Computed values

crystal & space group & system & theory & remark & result \\
\hline
TiBaAs2O8 & P-3 & N(O) (4-fold site), sublattice concentration 1/24 & PBEsol & - & net μ_spin per cell 1 μ_B; largest single-site spin moment (m_max) 0.588 μ_B \\
V2O5 (vanadium(V) oxide) & Fdd2 & N(O) (site 1 of 3), x_N = 10% & r2SCAN+rVV10 & - & net μ_spin per cell 1 μ_B; largest single-site spin moment (m_max) 0.632 μ_B \\
HgTl2GeBr6 & R3 & Pt(Tl) (site 1 of 2), sublattice concentration 1/6 & PBEsol & - & net μ_spin per cell 1 μ_B; largest single-site spin moment (m_max) 0.443 μ_B \\
beta-trilithium phosphate & - & Br(O) (site 3 of 3), sublattice concentration 1/16 & PBEsol+SOC & - & net μ_spin per cell 1 μ_B; largest single-site spin moment (m_max) 0.260 μ_B; maximum absolute site-resolved orbital moment m_orb 0.005 μ_B \\
CdCN2 & R-3m & Ti substituting for Cd, 1 in 16 & PBEsol+SOC & - & net μ_spin per cell 2 μ_B; largest single-site spin moment (m_max) 1.349 μ_B; maximum absolute site-resolved orbital moment m_orb 0.030 μ_B \\
BiMg2AsO6 & Cmcm & P(O) (3-fold site), x_P = 8.33% & r2SCAN & doubtful: the k-mesh, or the interpolation on it, may be too coarse & net μ_spin per cell 0.500 μ_B; largest single-site spin moment (m_max) 0.203 μ_B \\
wurtzite-stannite MnCu2SiS4 & - & neutral V(Mn), 32 atoms per supercell & MS-PBEl & - & net μ_spin per cell 13 μ_B; largest single-site spin moment (m_max) 4.323 μ_B \\
zinc-blende ZnS & F-43m & Re substituting for Zn, 12.5% Re & WC & - & net μ_spin per cell 0.975 μ_B; largest single-site spin moment (m_max) 0.503 μ_B \\
Ga2BaSiSe6 & P1 & neutral V(Ga) (site 2 of 2), 30 atoms per supercell & PBEsol+SOC & - & net μ_spin per cell 0.990 μ_B; largest single-site spin moment (m_max) 0.294 μ_B; maximum absolute site-resolved orbital moment m_orb 0.016 μ_B \\
CuBC4N4 (copper(I) tetracyanoborate) & P-43m & Hf(Cu), sublattice concentration 1/4 & r2SCAN & - & net μ_spin per cell 1 μ_B; largest single-site spin moment (m_max) 0.215 μ_B \\
CdCu2SiS4 & Pmn2_1 & W(Cd), sublattice concentration 1/4 & PBEsol & - & net μ_spin per cell 2 μ_B; largest single-site spin moment (m_max) 0.827 μ_B \\
Cu4Y3Si4 & C2/m & Co(Cu), sublattice concentration 1/12 & HSE06 & doubtful & net μ_spin per cell 1.956 μ_B; largest single-site spin moment (m_max) 1.902 μ_B \\
stannite HgCu2SiTe4 & I-42m & Mo(Si), sublattice concentration 1/5 & r2SCAN+D3(BJ)-ATM & - & net μ_spin per cell 2 μ_B; largest single-site spin moment (m_max) 1.563 μ_B \\
HfGeO4 & I41/a & As substituting for O, 1 in 16 & r2SCAN & - & net μ_spin per cell 1 μ_B; largest single-site spin moment (m_max) 0.211 μ_B \\
NiPt4 & I4/m & neutral V(Ni), 30 atoms per supercell & HSE06 & - & net μ_spin per cell 16.61 μ_B; largest single-site spin moment (m_max) 1.415 μ_B \\
BaNpP2O8 & C2/c & neutral Np vacancy, 48-atom cell & r2SCAN & - & net μ_spin per cell 5 μ_B; largest single-site spin moment (m_max) 2.205 μ_B \\
GaS & R-3m & Ir substituting for Ga, 1 in 14 & mBEEF & - & net μ_spin per cell 2 μ_B; largest single-site spin moment (m_max) 1.036 μ_B \\
gamma-nickel(II) orthosilicate & - & Na(Si), sublattice concentration 1/8 & PBEsol & - & net μ_spin per cell 29 μ_B; largest single-site spin moment (m_max) 1.571 μ_B \\
ordered Ge0.5Si0.5O2 & P-42_1m & neutral V(Si), 24 atoms per supercell & LDA & doubtful: the moment doesn't fit the electron count, so bands are partly filled on this k-mesh & net μ_spin per cell 3.154 μ_B; largest single-site spin moment (m_max) 0.485 μ_B \\
H2CuSe2O6 & P2_1/c & Li(Cu), sublattice concentration 1/4 & r2SCAN+rVV10 & not the ground state & net μ_spin per cell 2 μ_B; largest single-site spin moment (m_max) 0.629 μ_B \\
Na2NiO2 & Cmc21 & neutral Ni vacancy, 30-atom cell & BLYP & - & net μ_spin per cell 2 μ_B; largest single-site spin moment (m_max) 0.453 μ_B \\
HfGe4SiN8 & R3m & neutral Ge vacancy (6-fold site), 28-atom cell & r2SCAN & - & net μ_spin per cell 1.922 μ_B; largest single-site spin moment (m_max) 0.555 μ_B \\
ZnBeS2 & I-42d & neutral V(Be), 32 atoms per supercell & r2SCAN+rVV10 & doubtful: the moment doesn't fit the electron count, so bands are partly filled on this k-mesh & net μ_spin per cell 1.186 μ_B; largest single-site spin moment (m_max) 0.156 μ_B \\
IrSF & R3m & I(S), sublattice concentration 1/16 & LDA & doubtful: the moment doesn't fit the electron count, so bands are partly filled on this k-mesh & net μ_spin per cell 0.848 μ_B; largest single-site spin moment (m_max) 0.119 μ_B \\
In2Si2O7 (indium disilicate) & C2/m & Nb(Si), x_Nb = 25% & HSE06 & - & net μ_spin per cell 1 μ_B \\
ordered MoSe1.5Te0.5 & R3m & neutral Mo(Te), 24 atoms per supercell & r2SCAN+rVV10 & - & net μ_spin per cell 2 μ_B; largest single-site spin moment (m_max) 1.839 μ_B \\
Bi2MnS4 & P-1 & Fe(Mn) (site 2 of 2), sublattice concentration 1/4 & r2SCAN & not the ground state & net μ_spin per cell 19 μ_B; largest single-site spin moment (m_max) 4.467 μ_B \\
Mg2IrInO6 & R3 & Fe substituting for Ir, 1 in 4 & PBEsol+SOC & not the ground state; doubtful: the moment doesn't fit the electron count, so bands are partly filled on this k-mesh & net μ_spin per cell 4.21 μ_B; largest single-site spin moment (m_max) 2.277 μ_B; maximum absolute site-resolved orbital moment m_orb 0.066 μ_B \\
ZnN6 & C2 & Cl(Zn), x_Cl = 25% & r2SCAN & - & net μ_spin per cell 1 μ_B; largest single-site spin moment (m_max) 0.131 μ_B \\
GaRuF6 & R-3 & neutral Li(i), 32 atoms per supercell & vdW-DF-cx & - & net μ_spin per cell 3 μ_B; largest single-site spin moment (m_max) 0.632 μ_B \\
cubic yttria & - & Cd(Y) (site 1 of 2), sublattice concentration 1/16 & r2SCAN & - & net μ_spin per cell 1 μ_B; largest single-site spin moment (m_max) 0.128 μ_B \\
Cr2MnSe4 & Fd-3m & neutral Cr(Mn), 28 atoms per supercell & PBEsol & - & net μ_spin per cell 43 μ_B; largest single-site spin moment (m_max) 3.949 μ_B \\